Mg₃Se₄Zn in Pm-3m, cubic was studied in PET-OMat-S (machine-learned potential), where its softest optical mode frequency at q = 0 (negative if unstable) equals -28.67 cm⁻¹.
A freestanding sheet of GaNbO₂Se₂ was studied in HSE06@PBE, where its calculated bandgap equals 1.84 eV.
YGdCuO4 in Cmcm was studied in MACE-MPA-0 (machine-learned potential) (remark: without LO-TO splitting), where its ω_max(Γ) equals 563 cm⁻¹.
NaTcO4 in I41/a (at 3 GPa) was studied in DFT-PBE (remark: doubtful), where its directional harmonic mean hole mass ⟨1/m_h*⟩⁻¹ equals 3.018 m₀.
Within DFT (LDA), lithium metasilicate (Li₂SiO₃) in Cmc2₁, orthorhombic (under biaxial strain of -1.6% in the (100) plane) is found to have a directional harmonic mean hole mass ⟨1/m_h*⟩⁻¹ of 2.187 m₀, an E_strained − E_unstrained of 2.891 meV/atom and a mean in-plane stress σ_∥ (positive = tensile) of -2.699 GPa.
Within DFT-PBEsol, a freestanding sheet of S₂SnZn (remark: doubtful) is found to have a directional harmonic mean hole mass ⟨1/m_h*⟩⁻¹ of 0.306 m₀.
Within DFT-PBE, Al₂LaN₇Sc₄ in I4mm, tetragonal is found to have a density of 4.655 g/cm^3, a mean nearest-neighbour (NN) spacing of 2.084 Å, an a of 3.199 Å, a cell length c of 32.82 Å and a mean bond length between the La site and its 6 nearest neighbours of 2.490 Å.
As measured, GaS (P63/mmc) has a bulk modulus of 37 GPa. Within PBE+D3(BJ), gallium(II) sulfide (GaS) in Fm-3m, cubic is found to have a bulk modulus K of 79 GPa.
Within DFT-PBE, B1 hafnium carbide (under biaxial strain of -2.4% in the (001) plane) is found to have a cell volume per atom of 12.1 Å^3/atom.
Within GFN1-xTB (tight binding), AlB₇N₈ in Cm, monoclinic (at a pressure of 1 GPa) (remark: doubtful: it relaxed to a cell whose proportions differ from the given one's by over 8%) is found to have a directional harmonic mean hole mass ⟨1/m_h*⟩⁻¹ of 2.486 m₀.
Within LDA (VWN)+SOC, η-Hf3N2 in R-3m (+2% biaxial strain in the (0001) plane) is found to have a mean density of states in a window of roughly ±0.2 eV centred on E_F of 0.320 states/eV per atom.
As measured, CdS (P63mc) has a band gap of 2.4 eV (bulk). Within GW (G₀W₀@PBE), NaCl-type cadmium sulfide is found to have a calculated smallest valence-to-conduction band gap at the same k-point of 2.522 eV.
Within PET-OMat-S (machine-learned potential), GaAl5P3Sb3 in Cm is found to have a softest optical mode frequency at q = 0 (negative if unstable) of 36.86 cm⁻¹.
Co₄NiY in P-6m2, hexagonal (under +6.75% shear between [11-20] and [0001]) was studied in DFT-PBE, where its calculated bandgap equals 0.00 eV.
KScSn2O6 in P4/mmm was studied in DFT-r2SCAN, where its cell volume per atom equals 12.7 Å^3/atom.
YAl2 in Fd-3m was studied in DFT-PBEsol, where its mean density of states in a window of roughly ±0.2 eV centred on E_F equals 0.646 states/eV per atom.